{"formula": "La4Ge2N", "sg": "Cmce", "xc": "r²SCAN", "mean ε2 over 800–2500 nm (interband only, no Drude term)": 14}
{"formula": "monoclinic V-W-Pt compound V2WPt8", "sg": "#12", "xc": "r²SCAN", "cell volume per atom [Å3/atom]": 14.9}
{"formula": "CaCo2O4", "sg": "Cmcm", "xc": "r2SCAN+U", "ΔE_hull [meV per atom]": 106, "D_calc [g/cc]": 5.06}
{"formula": "CrSn3(PO4)6", "sg": "R3", "xc": "r²SCAN", "elastic stiffness constant C15 [GPa]": 0.4}
{"formula": "trigonal potassium rhodium telluride KRhTe2", "sg": "#164", "xc": "r2SCAN+rVV10", "E_form [eV atom⁻¹]": -0.74}
{"formula": "hexagonal copper zinc arsenide CuZnAs", "sg": "#186", "xc": "r²SCAN", "bulk-to-shear modulus ratio": 2.58, "v_l [km/s]": 4.40, "transverse acoustic velocity [km/s]": 2.23, "Debye velocity [km/s]": 2.50, "T_Debye [K]": 285, "minimal lattice thermal conductivity (k_min) [W/m·K]": 0.72}
{"formula": "orthorhombic silver zinc iron fluoride Ag2ZnFeF7", "sg": "#74", "xc": "r2SCAN+U", "bulk-to-shear modulus ratio": 3.00, "v_l [km/s]": 4.73, "transverse acoustic velocity [km/s]": 2.27, "Debye velocity [km/s]": 2.56, "T_Debye [K]": 321, "minimal lattice thermal conductivity (k_min) [W/m·K]": 0.92}
{"formula": "rhombohedral NbW2Se2S4", "sg": "#160", "xc": "HSE06", "largest unsigned sphere-projected magnetic moment among niobium sites [μ_B]": 0.51}
{"formula": "orthorhombic Y-Al-Sn compound YAl2Sn2", "sg": "#63", "xc": "r²SCAN", "Y-site V_zz [×10²¹ V/m²]": 0.95, "Y-site field-gradient asymmetry parameter": 0.58}
{"formula": "monoclinic CuPtAsO6", "sg": "#15", "xc": "r2SCAN+U", "cell volume per atom [Å3/atom]": 10.4}
{"formula": "monoclinic strontium iridium antimonide SrIrSb", "sg": "#12", "xc": "r2SCAN+rVV10", "ρλ along the worst axis [×10⁻¹⁶ Ω m²]": 51.0}
{"formula": "tetragonal Sr-Au-In-Ga compound Sr2Au3In4Ga", "sg": "#115", "xc": "r²SCAN", "first-neighbor distance r(Au–In) [Å]": 2.70, "first-neighbor distance r(In–Ga) [Å]": 2.77, "first-neighbor distance r(Sr–In) [Å]": 3.54}
{"formula": "monoclinic C14H2F10N2", "sg": "#14", "xc": "r2SCAN+rVV10", "average volume of carbon atoms by Bader partitioning [Å3]": 8.4, "average volume of hydrogen atoms by Bader partitioning [Å3]": 6.2, "average volume of nitrogen atoms by Bader partitioning [Å3]": 14.8, "average volume of fluorine atoms by Bader partitioning [Å3]": 15.3}
{"formula": "CaTiVIr2", "sg": "I-4m2", "xc": "r²SCAN", "average volume of calcium atoms by Bader partitioning [Å3]": 13.3, "average volume of titanium atoms by Bader partitioning [Å3]": 10.5, "average volume of vanadium atoms by Bader partitioning [Å3]": 11.7, "average volume of iridium atoms by Bader partitioning [Å3]": 29.0}
{"formula": "orthorhombic strontium zinc aluminum oxide Sr3ZnAl4O10", "sg": "#29", "xc": "HSE06", "calculated E_gap [eV]": 5.39}
{"formula": "YNi2Al5", "sg": "Immm", "xc": "r²SCAN", "unscreened Drude plasma energy [eV]": 5.09, "lowest unscreened intraband plasma energy over electric-field directions [eV]": 4.92, "position of the lowest plasmon resonance [eV]": 15.64, "opaque-surface solar absorptance α_sol [%]": 41, "visible transmittance T_vis at a film thickness of 10 nm [%]": 16, "hyperbolic spectral bandwidth Δ(ħω) [eV]": 0.00}
{"formula": "hexagonal Mg-Au-Ga compound Mg6AuGa2", "sg": "#189", "xc": "r²SCAN", "real dielectric function ε_1(633 nm)": -25, "ε_2 at 633 nm": 26}
{"formula": "Rh4AsP", "sg": "P4/mmm", "xc": "r²SCAN", "Rh 4d projected DOS at the Fermi level (states/eV per Rh atom)": 0.36, "As 4s projected DOS at the Fermi level (states/eV per As atom)": 0.035, "As 4p projected DOS at the Fermi level (states/eV per As atom)": 0.13, "P 3p projected DOS at the Fermi level (states/eV per P atom)": 0.13}
{"formula": "rhombohedral Ca-In compound Ca7In10", "sg": "#166", "xc": "r²SCAN", "ρλ along the worst axis [×10⁻¹⁶ Ω m²]": 35.8}
{"formula": "monoclinic C9H3N3", "sg": "#15", "xc": "r2SCAN + spin-orbit coupling", "VB spin splitting [meV]": 0.00, "valence-band spin-splitting coefficient α [eV Å]": 0.00, "conduction-band spin splitting Δ_c [meV]": 0.00, "k-linear conduction-band spin-splitting coefficient [eV Å]": 0.00}
{"formula": "tetragonal V-Cr-Ru compound V2CrRu", "sg": "#123", "xc": "r²SCAN", "avg. Bader charge (V) [e]": 0.79, "avg. Bader charge (Cr) [e]": -0.33, "avg. Bader charge (Ru) [e]": -1.24}
{"formula": "Ca2ScMgO", "sg": "P4/mmm", "xc": "r²SCAN", "density of states at the Fermi level [per eV per atom]": 0.45}
{"formula": "orthorhombic barium silver germanide Ba3Ag4Ge4", "sg": "#71", "xc": "r²SCAN", "density of states at the Fermi level [per eV per atom]": 0.50}
{"formula": "hexagonal cesium sodium antimonide Cs2NaSb", "sg": "#194", "xc": "r2SCAN+rVV10", "first-neighbor distance r(Na–Sb) [Å]": 3.33, "first-neighbor distance r(Cs–Sb) [Å]": 3.90}
{"formula": "monoclinic Hg-Sn-Bi compound HgSn2Bi2", "sg": "#12", "case": "119Sn Mössbauer spectrum", "xc": "r2SCAN+rVV10", "Sn IS vs. CaSnO3 or SnO2 [mm/s]": 2.60, "quadrupole splitting (QS) at the Sn site [mm/s]": 0.50, "Sn-site V_zz [×10²¹ V/m²]": -5.99, "Sn-site field-gradient asymmetry parameter": 0.07}
{"formula": "tetragonal Y-Cu-Zn-Al compound Y2Cu3ZnAl4", "sg": "#115", "xc": "r²SCAN", "cell volume per atom [Å3/atom]": 17.4}
{"formula": "orthorhombic rubidium potassium silver fluoride RbK2AgF4", "sg": "#63", "xc": "r²SCAN", "first-neighbor distance r(Ag–F) [Å]": 2.28, "first-neighbor distance r(K–F) [Å]": 2.57, "first-neighbor distance r(Rb–F) [Å]": 2.83}
{"formula": "cubic Pd-In-Sn compound PdInSn", "sg": "#216", "xc": "r²SCAN", "average volume of palladium atoms by Bader partitioning [Å3]": 21.4, "average volume of indium atoms by Bader partitioning [Å3]": 20.9, "average volume of tin atoms by Bader partitioning [Å3]": 24.0}
{"formula": "monoclinic strontium tin sulfide SrSn3S4", "sg": "#6", "xc": "r2SCAN + spin-orbit coupling", "VB spin splitting [meV]": 28, "valence-band spin-splitting coefficient α [eV Å]": 0.31, "conduction-band spin splitting Δ_c [meV]": 120}
{"formula": "monoclinic C24H16N2", "sg": "#8", "xc": "r2SCAN+rVV10", "electron effective mass along a direction 18° from [101] [mₑ]": 6.0, "electron effective mass along a direction 25° from [10−1] [mₑ]": 11, "electron effective mass along b [mₑ]": 24}
{"formula": "tetragonal barium lutetium oxide Ba3Lu2O7", "sg": "#139", "xc": "r²SCAN", "R at λ = 450 nm [%]": 2, "R at λ = 550 nm [%]": 10, "R at λ = 633 nm [%]": 38, "R at λ = 650 nm [%]": 40}
{"formula": "Cu2Au5In", "sg": "I4/mmm", "xc": "r²SCAN", "unscreened Drude plasma energy [eV]": 7.24, "quasi-static Q_LSPR (−ε_1/ε_2) at 633 nm": 1.8, "opaque-surface solar absorptance α_sol [%]": 23, "visible transmittance T_vis at a film thickness of 10 nm [%]": 41, "hyperbolic spectral bandwidth Δ(ħω) [eV]": 0.00, "mean ε2 over 800–2500 nm (interband only, no Drude term)": 32}